First-principles data

amorphous InGaZnO4 (cooled at 270 K/ps), In atom (bonded to 6 O; 3.21 Å from the defect) at interstitial H (charge +1; as a hydroxyl; nearest metals In at 2.4 Å, In at 2.6 Å, Zn at 2.8 Å, Zn at 2.8 Å and Ga at 2.8 Å) by HSE06 on r2SCAN geometries (remark: such values missed their lab check, which had only other elements; a learned potential made the glass) -> ¹¹⁵In NMR quadrupolar coupling parameter C_Q 280 MHz